Simulation summary

formula, symmetry, case, functional, density of states within about 0.4 eV of the Fermi energy [states/eV per atom], strain-induced change in total energy [meV/atom], average in-plane stress (σxx + σyy)/2 (tensile > 0) [GPa]
Hf5TiS6, P-62m, +2% biaxial strain in the (0001) plane, DFT (r2SCAN), 0.133, 11.44, 5.318